At the DFT (PBEsol) level, Hg2Mg3S4Se (No. 160) (remark: doubtful: the gap is so narrow that the bands may be inverted) shows a conduction-band effective mass of 0.08 m0. At the GLLB-SC level, O2Ti (No. 180) (-2% isotropic strain within the (10-10) plane) shows a conduction-band effective mass of 1.45 m0. When unstrained O2Ti (anatase, I41/amd) is measured, the electron mass is 1 m_e (approximate). According to vdW-DF2, O4SiSn (No. 109) has a conduction-band effective mass of 0.30 m0. At the r2SCAN meta-GGA level, Cd2O4Sn (No. 74) (cell parameters taken from Zn2SnO4) shows a conduction-band effective mass of 0.25 m0. In the lab, Cd2O4Sn (phase not stated) shows an electron mass of 0.11 m_e (film, 4.7e+19 carriers per cm³, degenerate n-type, varies with carrier density). According to mBJ, CO2 (No. 194) has a conduction-band effective mass of 0.53 m0. According to DFT (PBE), SrCaHf2O6 (P4/mmm) (at 3 GPa) has a conduction-band effective mass of 0.50 m0. At the rev-vdW-DF2 level, B2N3Sc (No. 12) (cell parameters taken from AlB2N3) (remark: doubtful: the cells may differ in a second way, such as a distortion that only some of them made, so their differences needn't come from the stated change) shows a conduction-band effective mass of 0.86 m0. At the DFT (PBEsol) level, C2Lu2O7 (No. 12) shows a conduction-band effective mass of 0.92 m0. According to DFT (PBEsol), Pb4SSe3 (No. 187) has a conduction-band effective mass of 0.24 m0. At the DFT-LDA level, MoS2Se2W (No. 187) (+0.75% strain applied along the [1-100] axis) (remark: doubtful) shows a conduction-band effective mass of 0.50 m0. At the DFT-LDA level, AlB5N6 (No. 8) shows a conduction-band effective mass of 0.57 m0. At the DFT (PBEsol) level, AlN2Sc (No. 12) (+4.5% shear deformation between [010] and [100]) shows a conduction-band effective mass of 0.34 m0. According to DFT (PBEsol), GeO4Zr (No. 166) has a conduction-band effective mass of 0.46 m0. At the revPBE level, Ge4S5Sn (No. 160) shows a conduction-band effective mass of 0.43 m0. According to DFT (PBEsol), O2Si (No. 46) (+0.5% isotropic strain within the (001) plane) has a conduction-band effective mass of 0.60 m0. In the lab, O2Si (amorphous) shows an electron mass of 0.5 m_e (film, tunnelling effective mass, thermally grown thin oxide, Fowler-Nordheim tunnelling). According to DFT (PBE), Al4As3Sb (No. 8) has a conduction-band effective mass of 0.12 m0. At the r2SCAN meta-GGA level, O4SiZr (No. 216) shows a conduction-band effective mass of 0.66 m0. According to rVV10, Ge2SSe3Sn2 (No. 6) (+1.5% shear deformation between [001] and [100]) has a conduction-band effective mass of 0.33 m0. At the DFT (PBEsol) level, Cd3MgS2Se2 (No. 35) shows a conduction-band effective mass of 0.13 m0. At the DFT (PBEsol) level, AlGa2InO6 (No. 146) shows a conduction-band effective mass of 0.25 m0. According to DFT-LDA, HfO3Sn (No. 148) (+1.5% isotropic strain within the (0001) plane) has a conduction-band effective mass of 0.97 m0. At the r2SCAN meta-GGA level, C5GeSn6 (No. 157) shows a conduction-band effective mass of 0.06 m0. At the LAK level, HfMgO7Si2 (No. 5) shows a conduction-band effective mass of 0.64 m0. According to r2SCAN meta-GGA, Ca2CrMoO8 (No. 119) (remark: doubtful) has a conduction-band effective mass of 2.07 m0. According to DFT (PBEsol), Ca2LaNbO6 (No. 25) has a conduction-band effective mass of 0.63 m0. At the mBJ level, GaAlO3 (Cm) (-1% biaxial strain in the (001) plane) shows a conduction-band effective mass of 0.40 m0. According to DFT (PBE), Al3As5Ga3N (No. 25) (+1.6% isotropic strain within the (001) plane) has a conduction-band effective mass of 0.19 m0. At the r2SCAN meta-GGA level, Mg5O6Zn (No. 65) (pressurized to 7.5 GPa) shows a conduction-band effective mass of 0.36 m0. At the WC level, C4GeSi3 (No. 156) (-0.75% strain applied along the [0001] axis) shows a conduction-band effective mass of 0.35 m0. At the r2SCAN meta-GGA level, Ca2AsCl (P3m1) (remark: doubtful) shows a conduction-band effective mass of 0.37 m0. At the r2SCAN meta-GGA level, a sheet of W2MoS6 (+4.8% uniaxial strain along a shortest lattice vector) shows a conduction-band effective mass of 0.35 m0. According to mBJ, CaGeH2O4 (No. 122) has a conduction-band effective mass of 0.57 m0.